Q: What does rev-vdW-DF2//r2SCAN+rVV10 give for the etch step (*O)2SiF2 + HCl(g) → (*O)SiClF2 + *OH (HCl breaking the Si-O back bond; once the site has reacted with 1 HF) on a-SiO2 with 4.1 F atoms/nm² (at the Si that starts bonded to F at 1.56, F at 1.57, O at 1.60 and O at 1.60 Å, whose 1.60 Å bond breaks, 1.45 nm² cell) (remark: r2SCAN+rVV10 missed its lab check on barriers; one patch of a glass that a learned potential made; one site of one small amorphous model; the surface is metastable, as it has a lower form)?
A: The activation energy from the adsorbed state is 1.24 eV, the E_TS (relative to separated reactants) is 1.01 eV, the reverse activation energy is 0.88 eV and the effective barrier (largest energy rise from an earlier to a later state along the pathway) is 1.24 eV.